At the rev-vdW-DF2//r2SCAN+rVV10 level, the reaction Hf(MeCp)2Me(OMe) → Hf(MeCp)2(OMe)* + Me* (Hf(MeCp)2Me(OMe) = methoxo(methyl)bis(methylcyclopentadienyl)hafnium) at a full inhibitor layer of (dimethylamino)trimethylsilane (bound by SiMe3(NMe2) → SiC5H14N* + ½ H2; 2.0 per nm²), less one molecule per cell, on clean (110) surface of tungsten (1.48 nm² cell) (remark: not checked against measurements; from a constrained structure, not a true saddle) shows an apparent activation energy relative to the separated reactants of -1.31 eV, a ΔE‡ (from the adsorbed state) of 0.30 eV and a transition-state energy difference between the inhibited and uninhibited surfaces (inhibited − uninhibited, each at its best site) of 1.23 eV. According to optB88-vdW//r2SCAN+rVV10, the reaction MoCp2H2 → MoH(C5H5)2* + H* (MoCp2H2 = bis(cyclopentadienyl)dihydridomolybdenum) at a full inhibitor layer of (dimethylamino)trimethylsilane (bound by SiMe3(NMe2) → SiC5H14N* + ½ H2; 2.0 per nm²), less one molecule per cell, on clean (110) surface of molybdenum (1.54 nm² cell) (remark: not checked against measurements; from a constrained structure, not a true saddle; the true top may be higher) has an apparent activation energy relative to the separated reactants of -2.67 eV and a transition-state energy difference between the inhibited and uninhibited surfaces (inhibited − uninhibited, each at its best site) of 0.08 eV. According to optB88-vdW//r2SCAN+rVV10, the reaction [C6H15O3Si]* + Ru(PhEt)(Et-chd) → [C6H15O3Si]Ru(PhEt)* + Et-chd (Ru(PhEt)(Et-chd) = (1-ethyl-1,4-cyclohexadiene)(ethylbenzene)ruthenium) at a full inhibitor layer of trimethoxy(propyl)silane (bound by Si(nPr)(OMe)3 → SiC6H15O3* + ½ H2; 1.9 per nm²), less one molecule per cell, on clean (0001) surface of ruthenium (1.57 nm² cell) (remark: not checked against measurements; from a constrained structure, not a true saddle; the constraint may raise the top) has an apparent activation energy relative to the separated reactants of 1.82 eV and a ΔE‡ (from the adsorbed state) of 3.36 eV. According to optB88-vdW//r2SCAN+rVV10, the reaction Hf(MeCp)2Me(OMe) → Hf(MeCp)2(OMe)* + Me* (Hf(MeCp)2Me(OMe) = methoxo(methyl)bis(methylcyclopentadienyl)hafnium) at a full inhibitor layer of butanethiol (bound by BuSH → C4H9S* + ½ H2; 6.1 per nm²), less one molecule per cell, on bare Cu(111) (1.48 nm² cell) (remark: not checked against measurements; a lower path may exist; a surface atom is drawn up, over an unknown barrier; an unconfirmed saddle) has an apparent activation energy relative to the separated reactants of 1.95 eV, a ΔE‡ (from the adsorbed state) of 2.90 eV and a transition-state energy difference between the inhibited and uninhibited surfaces (inhibited − uninhibited, each at its best site) of 2.35 eV. At the rev-vdW-DF2//r2SCAN+rVV10 level, the reaction [CHO2]* + MoO2Cl2 → Cl* + [CHO2]MoO2Cl* at a full inhibitor layer of HCOOH (bound by HCOOH + OH* → CHO2* + H2O; 4.5 per nm²) on amorphous Al2O3 with 7.2×10¹⁴ OH/cm² (1.11 nm² cell) (remark: not checked against measurements; an unconfirmed saddle; one patch of a glass that a learned potential made; the slab has a lower form) shows an apparent activation energy relative to the separated reactants of 0.50 eV and a ΔE‡ (from the adsorbed state) of 1.33 eV. At the r2SCAN+rVV10 level, the reaction [C5H13O2Si]* + HfCl4 → Cl* + [C5H13O2Si]HfCl3* at a full inhibitor layer of trimethoxy(propyl)silane (bound by Si(nPr)(OMe)3 + H* → SiC5H13O2* + CH4O; 2.3 per nm²) on hydroxylated m-ZrO2(-111) surface (4.5 bridging OH/nm²) (1.33 nm² cell) (remark: not checked against measurements; from a constrained structure, not a true saddle; the constraint may raise the top) shows an apparent activation energy relative to the separated reactants of 0.69 eV and a ΔE‡ (from the adsorbed state) of 1.11 eV. According to optB88-vdW//r2SCAN+rVV10, the reaction [C6H6N]* + Ru(tmm)(CO)3 → [C6H6N]Ru(tmm)(CO)2* + CO (Ru(tmm)(CO)3 = tricarbonyl(trimethylenemethane)ruthenium) at a full inhibitor layer of aniline (bound by aniline → C6H6N* + ½ H2; 4.5 per nm²), less one molecule per cell, on clean TiN (100) facet (1.78 nm² cell) (remark: not checked against measurements; an unconfirmed saddle) has an apparent activation energy relative to the separated reactants of 1.69 eV and a ΔE‡ (from the adsorbed state) of 2.26 eV. According to ωB97M-V//r2SCAN+rVV10 with a CCSD(T) cluster correction, the reaction OH* + BuPO3H2 → O2P(OH)Bu* + H2O (BuPO3H2 = butylphosphonic acid) on amorphous SiO2 with 4.1 OH per nm² (1.45 nm² cell) (remark: r2SCAN+rVV10 missed its lab check on barriers; one patch of a glass that a learned potential made; the slab has a lower form) has an apparent activation energy relative to the separated reactants of -0.56 eV.